The initial uptake of bis(ethylcyclopentadienyl)ruthenium after the inhibitor N,N-dimethylaniline (100 Pa; a full layer wherever it stays) on clean Ru(0001) vs. a-Si3N4 bearing 4.3 NH2/nm² and 4.3 NH/nm² (precursor supplied at 10 Pa) was studied in transition-state theory on rev-vdW-DF2//r²SCAN+rVV10 (no better than guessing on published processes) (remark: this method missed its lab check on sticking probabilities; first steps on ideal surfaces, not a film's selectivity; one patch of a glass that a learned potential made; the slab has a lower form; this approach missed its lab check on selectivity; uptake on Ru(0001) is rough; uptake on Si3N4 is rough), where its log10 of the ratio of the uptake rate on Ru(0001) to that on Si3N4 at 150 °C equals 10.9, its log10 of the ratio of the uptake rate on Ru(0001) to that on Si3N4 at 250 °C equals 8.8 and its log10 of the ratio of the uptake rate on Ru(0001) to that on Si3N4 at 350 °C equals 7.4.